First-principles data

1. Hf/1H-WSe₂ free-standing monolayer with two adjacent top-face Se monovacancies (one Hf atom), transition-state structure for through-plane migration across the sheet: r2SCAN+rVV10 distortion energy of the sheet 3.48 eV